Q: What does HSE06 ΔSCF on r²SCAN+rVV10 geometries give for a C atom (bonded to 3 H and Si; one of 3 alike) of intact adsorbed trimethyl(pyrrolidino)silane on dried amorphous SiO2, with strained, exposed Si and 1.4 free OH per nm² (coverage 0.69 per nm²) (remark: not checked against measurements; one small patch, and a learned potential made the glass; the surface is metastable, as it has a lower form)?
A: The core-level C 1s binding-energy shift (relative to C bonded to 3 H and Si in gaseous SiMe3(NC4H8)) is 0.89 eV.

Task: estimate the r²SCAN+rVV10 result for a freestanding (-101)-oriented monoclinic HfO2 (P21/c) thin film with a thickness of 8 cation layers (with 1 × (2 N in place of 3 O) per side per cell, in-plane cell area 35 Å²) (remark: not checked against measurements).
Answer: tensile surface stress along the 5.18 Å in-plane lattice vector (compression negative) -0.45 N/m, surface stress in the in-plane direction orthogonal to the 5.18 Å edge of the surface cell (positive values tensile) 0.27 N/m and magnitude of the shear component of the surface stress along the 5.18 Å axis 0.00 N/m

Q: What does LAK + Boltzmann transport with a constant relaxation time give for SrAlSi (space group P-6m2, hexagonal) (r2SCAN lattice parameters and atomic positions) (remark: the same calculation in r2SCAN missed its lab check on Hall coefficients for a constant mean free path; the mean Hall coefficient's sign depends on the scattering that is assumed)?
A: The ordinary Hall effect (OHE) coefficient in a weak a-axis magnetic field at 295 K (negative for electrons) is 1.74 ×10⁻¹⁰ m³/C, the ordinary Hall coefficient R0 in the low-field limit (T = 295 K, H ∥ c, negative for electrons) is -0.126 ×10⁻¹⁰ m³/C and the ordinary Hall effect (OHE) coefficient averaged over orientations at 295 K (weak field, negative for electrons) is 1.12 ×10⁻¹⁰ m³/C.

Task: estimate the DFT-LDA result for wurtzite GaN with a Sc cation site fraction of 41.7% and every dopant column along c fully occupied (Ga28Sc20N48 cell at its equilibrium lattice parameters) (remark: not checked against measurements).
Answer: longitudinal bulk acoustic wave velocity along the c axis, open circuit 7.00 km s⁻¹

Q: What does HSE06 on r²SCAN geometries give for a Ga atom (neighbours O at 1.82, 1.86 and 1.91 Å; nearest metal Zn at 2.87 Å; 2.62 Å from the defect) with the most spin in its sphere at an O vacancy holding one H (charge 0; as H on metal; the missing O was bonded to 1 In, 1 Ga and 2 Zn; nearest metals Ga at 1.8 Å, Zn at 2.1 Å, In at 2.4 Å, Zn at 2.6 Å and Ga at 2.6 Å) in amorphous phase of InGaZnO4 (270 K/ps quench) (remark: not checked against measurements; a learned potential made the glass; this method's Ga and In couplings were 30 to 70% too small in two measured radicals; the isotropic part lacks core polarization; this form is never the stable one in HSE06)?
A: The isotropic hyperfine coupling a_iso of gallium-69 is 1123 MHz, the ⁶⁹Ga hyperfine tensor eigenvalue closest to zero is 1062 MHz, the ⁶⁹Ga hyperfine principal value (intermediate in magnitude) is 1064 MHz and the gallium-69 principal hyperfine parameter A of largest magnitude is 1245 MHz.

Q: What does harmonic transition-state theory on optB88-vdW//rev-vdW-DF2 give for CH2NC* dissociation to CHNC* + H* at the (111) surface of nickel (remark: the same calculation in rev-vdW-DF2 missed its lab check on barriers)?
A: The log10(k1/s⁻¹), forward step, T = 200 °C is 4.4, the log10(k1/s⁻¹), forward step, T = 300 °C is 5.7, the log10(k1/s⁻¹), forward step, T = 400 °C is 6.6 and the log₁₀(k_−1/s⁻¹), reverse step, per site with θ = 1 for each reacting adsorbate, T = 300 °C is 8.1.

Q: What does r²SCAN+rVV10 on rescaled rev-vdW-DF2 geometries give for substitutional H on one Si site 4.5 Å below the Si-terminated CoSi2(111) surface (H sits at the side of the vacancy, whose formation is included) (remark: the same calculation in rev-vdW-DF2 missed its lab check on pure metals; the thin clean slab is slightly more stable with its upper planes slid)?
A: The substitution energy (H taken from gaseous ½ H2, Si returned to solid Si) is 2.28 eV and the segregation energy ΔE_seg referenced to a like site 6.1 Å beneath the surface (negative values favour this site) is -0.05 eV.

Q: What does scalar-relativistic MP2 give for a two-atom system of uncharged Nb and Tc in free space (lowest-lying state found, measured from the free-atom dissociation limit) (remark: not checked against measurements)?
A: The interaction energy at a separation of 1 Å is 174.8 eV.

Task: estimate the r²SCAN + Boltzmann transport result for a rough surface formed by placing 0.5 ML of RhAl atoms on randomly chosen lattice sites atop CsCl-structure RhAl(110) (mean of 2 realizations, slab cross-section 100 Å²) (remark: this method missed its lab check on pure metals; a wider cell would probably scatter more).
Answer: fraction of drift momentum lost in surface scattering, 1 - p (0 if specular) 0.554, (ρ_film − ρ0)·t/2 for a thick film with two identical surfaces, averaged over current directions 15.66 μΩ cm nm, one surface's contribution to (ρ − ρ0)d in a thick film with current along [001] 21.79 μΩ cm nm and one surface's contribution to (ρ − ρ0)d in a thick film with current along [1-10] 9.49 μΩ cm nm

Task: estimate the RPBE + a Boltzmann size-effect model result for purple plague (AuAl2) (space group Fm-3m) (averaged over orientations, single crystal with fully diffuse surfaces) (remark: not checked against measurements; its bulk resistivity comes from a calculation that missed its lab check).
Answer: thin-film resistivity at 295 K and 5 nm thickness 16.0 μΩ cm, thin-film resistivity at 295 K and 10 nm thickness 11.4 μΩ cm, thin-film resistivity at 295 K and 20 nm thickness 8.92 μΩ cm and thin-film resistivity at 295 K and 50 nm thickness 7.35 μΩ cm

Q: What does DD-PBE0 on HSE06 geometries give for a Cu atom occupying an In lattice site (Cu_In) in bixbyite In2O3 (space group Ia-3, cubic) (charge 0, spin 1, on the In site with 6 O at a mean 2.18 Å, about S6 symmetry, nucleus: In with 6 O at 2.18 to 2.19 Å, 5.07 Å from the atom with the most spin, mean of 6 alike) (remark: the isotropic part lacks core polarization)?
A: The isotropic hyperfine coupling constant a_iso for ¹¹⁵In is -3.06 MHz and the b(¹¹⁵In) (A∥ = a + 2b) is 0.10 MHz.

Task: estimate the r²SCAN-D4//ωB97X-D3(BJ) result for gaseous Ti(NH2)3(NMe2) (name: triamido(dimethylamido)titanium) (remark: not checked against measurements).
Answer: vertical IE 7.78 eV, adiabatic ionization potential 6.91 eV, AEA -0.08 eV and anion vertical electron detachment energy (VEDE) 0.42 eV

Q: What does ωB97M-V//ωB97X-D3(BJ) give for gaseous Hf(NMe2)2(OH)2 (name: bis(dimethylamido)dihydroxohafnium)?
A: The N 2p character of the orbital vacated on vertical ionization is 74 %, the H 1s character of the orbital vacated on vertical ionization is 18 % and the hole-orbital RMS radius (vertical ionisation) is 2.3 Å.

Task: estimate the r²SCAN result for a Ga atom (bonded to 4 O; 2.92 Å from the defect) at an O vacancy holding two H (charge 0; as two H on metals; the missing O was bonded to 1 In, 2 Ga and 1 Zn; nearest metals Zn at 1.9 Å, Ga at 2.0 Å, In at 2.2 Å, Ga at 3.0 Å and Ga at 3.2 Å) in amorphous In-Ga-Zn oxide (In:Ga:Zn = 1:2:1) (remark: not checked against measurements; a learned potential made the glass; includes a lasting rearrangement of the glass; with the core hole its sign may differ).
Answer: initial-state Ga 1s core-level binding energy shift relative to the Ga average in the defect-free film -0.30 eV and initial-state Ga 1s core-level shift (CLS) from the same atom's binding energy in the pristine structure -0.11 eV

Q: What does optB88-vdW//rev-vdW-DF2 give for the reaction CH3NH2* → CH3NH* + H* on Al-terminated RuAl(100) (remark: the same calculation in rev-vdW-DF2 missed its lab check)?
A: The transition-state energy relative to the gas-phase reactant is -0.12 eV.

Q: What does DD-PBE0 on r²SCAN+rVV10 geometries give for anatase-phase TiO2 with 2 Dy substituted for Ti and 1 O atom removed in a cell of 16 formula units (lowest-energy config. found, stress σ = 0, s.g. P1) (remark: not checked against measurements; the anatase cell is probably only metastable; 4f levels left out)?
A: The computed band-gap energy is 3.79 eV.

Task: estimate the LAK with a full core hole on r²SCAN geometries result for an O atom (neighbours Zn at 1.94 Å (which has 4 O), In at 2.07 Å (5 O), In at 2.19 Å (6 O), Ga at 2.32 Å (5 O)) in a-In–Ga–Zn–O with cation ratio In:Ga:Zn = 2:1:1 (quenched sample no. 1, free of defects, convolved with a 1 eV broadening function, energies calibrated on the observed peak of ZnO) (remark: not checked against measurements; a learned potential made the glass).
Answer: O K-edge XANES peak height (absolute cross section, peak 1 of 3) 0.93 Mb, O K-edge absorption cross section at the 2nd of 3 peaks 0.72 Mb and O K-edge XANES intensity at the top of peak 3 of 3 (as a cross section) 0.62 Mb

Q: What does rev-vdW-DF2 give for the dissociation of adsorbed CH2N into adsorbed HCN and H on the Al/Ir-terminated IrAl(110) surface (remark: not checked against measurements)?
A: The reaction energy with each species adsorbed separately is 0.30 eV.

Q: What does optB88-vdW//r²SCAN+rVV10 give for the reaction MoO2Cl2 → MoO2Cl* + Cl* at a full inhibitor layer of bis(dimethylamino)dimethylsilane (bound by SiMe2(NMe2)2 → SiC6H17N2* + ½ H2; 1.9 per nm²) on bare Ru(0001) (1.57 nm² cell) (remark: not checked against measurements; the inhibitors move aside, over an unknown barrier; the top may be a constrained point on the way into the layer)?
A: The apparent barrier (transition state vs. separated reactants) is -0.74 eV.

Q: What does rev-vdW-DF2//r²SCAN+rVV10 give for the reaction H* + H* → H2(g) (recombinative desorption) at neighbouring atoms of two dimers in one row (Si-H and Si-H) on (001)-(2×1) surface of Si, clean away from the reaction site (surface supercell of 2.36 nm²) (remark: r2SCAN+rVV10 missed its lab check on barriers; a bare dimer is flat rather than buckled in some state; the reference surface relaxed to a lower form)?
A: The activation energy Ea is 2.01 eV and the reverse barrier from the adsorbed products is 0.06 eV.

Q: What does r²SCAN + T-matrix and Boltzmann transport give for the O vacancy in wurtzite BeO (q = +2, defect density 1×10²⁰ cm⁻³, without phonon-carrier scattering, orientational average) (remark: this method missed its lab check on dopants that give free carriers; the defect's scattering is probably a little low; a lower structure may have been missed; this charge state may not be the stable one)?
A: The phonon thermal conductivity degradation (T = 300 K) is 55 % and the increase in inverse thermal conductivity at 300 K is 3.5 m K/kW.

Task: estimate the r²SCAN result for S substituting for N at a mixed (a+c) threading dislocation in GaN (space group P6_3mc, hexagonal) (Burgers vector b = 1/3⟨11-23⟩, ξ ∥ [0001], glide plane (1-100), most stable core structure found, defect spacing of 10.4 Å along the dislocation line).
Answer: nearest-neighbor distance of S at the dislocation core, charge state +1 2.32 Å, Löwdin atomic charge of S at the dislocation core (defect charge state +1) -0.14 e, distance from the dislocation core center to the most stable site, q = +1 3.8 Å and excess Voronoi volume, in the undecorated dislocation core, of the lowest-energy site for defect charge +1 15.9 %

Q: What does LAK on r²SCAN geometries give for a Ga atom (with a share of the trapped electrons; neighbours O at 1.86, 1.89 and 1.90 Å; nearest metal Zn at 2.66 Å; 1.41 Å from the defect) at an O vacancy (charge 0; the missing O was bonded to 2 Ga and 1 Zn; nearest metals Ga at 1.4 Å, Ga at 1.6 Å, Zn at 1.7 Å, Ga at 3.1 Å and Ga at 3.5 Å) in a-In–Ga–Zn–O with cation ratio In:Ga:Zn = 1:1:4 (remark: such values missed their lab check; a learned potential made the glass)?
A: The gallium-71 quadrupolar coupling C_Q is 11.5 MHz and the η (EFG) is 0.49.

Task: estimate the RPBE-D3//r²SCAN+rVV10 result for TaF5 adsorbed on Si0.5Ge0.5(100)-(2×1), with one H on each dimer atom (coverage 0.82 per nm², intact) (remark: not checked against measurements; one random arrangement of the alloy; counts from the monomer, though the vapour can be largely dimers).
Answer: adsorption energy, negative when adsorption is favourable -0.46 eV

Task: estimate the r²SCAN+rVV10 result for monoclinic (P21/c) ZrO2 with Ni on 3.12% of the cation sites and compensating vacancies on 1.56% of the O sites (stress-free, one quasi-random Zr31NiO63 cell) (remark: not checked against measurements).
Answer: bulk modulus (Voigt–Reuss–Hill average) 182 GPa and shear modulus (Voigt–Reuss–Hill average) 88 GPa

Q: What does PBEsol on r²SCAN+rVV10 geometries give for SrTiO3 (perovskite, 4 f.u.) with 1 Ga-for-Ti and 1 Ta-for-Ti substitutions (lowest-energy configuration found, zero stress, space group P4, pseudocubic axes with a ≤ b ≤ c) (remark: not checked against measurements)?
A: The ⟨Z*aa⟩ of O is -2.91 e, the mean Born effective charge Z*bb of O is -2.91 e and the avg. O Born effective charge (BEC, cc component) is -2.90 e.

Task: estimate the ωB97M-V/C-PCM//B3LYP-D4 result for the aqueous cleavage of the Si-C bond of Si(OH)3-CH=CH2 (a cluster model of a low-k film, as made or after a plasma) by HF2⁻ (plus 3 explicit H2O, etchant conc. 1 M, proceeding associatively) (remark: this method missed its lab check).
Answer: activation free energy at 25 °C (largest rise from the reactants or any earlier minimum) 127.4 kJ/mol and log₁₀(k_TST/s⁻¹) per bond (25 °C, [etchant] = 1 M) -9.5

Q: What does harmonic transition-state theory on r²SCAN+rVV10//rev-vdW-DF2 give for WOF* dissociation to WO* + F* at the (110) surface of tungsten (remark: the same calculation in rev-vdW-DF2 missed its lab check on barriers)?
A: The log10(k1/s⁻¹), forward step, T = 200 °C is -1.4, the log10(k1/s⁻¹), forward step, T = 300 °C is 1.0, the log10(k1/s⁻¹), forward step, T = 400 °C is 2.7 and the log₁₀(k_−1/s⁻¹), reverse step, per site with θ = 1 for each reacting adsorbate, T = 300 °C is 10.6.

Q: What does r²SCAN-D4//PBE0-D3(BJ) give for the gas-phase reaction WCl2(OH)4 → WCl2(OH)3 + OH (remark: not checked against measurements)?
A: The BDE_298 is 325.9 kJ/mol.

Task: estimate the HSE06 ΔSCF on r²SCAN+rVV10 geometries result for a Cl atom (no bond to the surface; accepting an H bond from N, accepting 2 H bonds from O) of reacted SiCl4 (split into Cl3Si (on O) and Cl (with no bond to the surface)) on AlN (10-10) face with all top aluminum sites singly occupied by OH and all top nitrogen sites singly occupied by hydrogen (surface concentration Γ = 1.08 nm⁻²) (remark: its lab check passed, but had no case like this; the surface is metastable, as it has a lower form; other products may be lower).
Answer: Cl 2p3/2 core ionization energy (relative to the vacuum level of the surface with no adsorbate, calibrated using one experimental peak) 202.21 eV

Task: estimate the PBE0-D3(BJ) result for the gas-phase reaction Pt(CH3)2(CO)2 → Pt(CH3)2(CO) + CO (remark: not checked against measurements).
Answer: reaction enthalpy at 298 K 152.1 kJ/mol and ΔrS(298 K, 1 bar) 154 J/(mol K)

Q: What does transition-state theory on rev-vdW-DF2//r²SCAN+rVV10 give for the reaction Mo(CO)6 → Mo(CO)5* + CO at a full inhibitor layer of acetylacetone (enol) (bound by Hacac + OH* → C5H7O2* + H2O; 3.6 per nm²) on amorphous Al2O3 surface bearing 7.2 OH groups per nm² (1.11 nm² supercell, gas pressure 10 Pa) (remark: not checked against measurements; a surface atom is drawn up, over an unknown barrier; an unconfirmed saddle; one patch of a glass that a learned potential made; the slab has a lower form; with estimated vibrations)?
A: The log10 of the site-normalized net reaction rate in s⁻¹ at 150 °C, with competing channels neglected is -19.4, the log10 of the site-normalized net reaction rate in s⁻¹ at 250 °C, with competing channels neglected is -15.7 and the log10 of the site-normalized net reaction rate in s⁻¹ at 350 °C, with competing channels neglected is -13.1.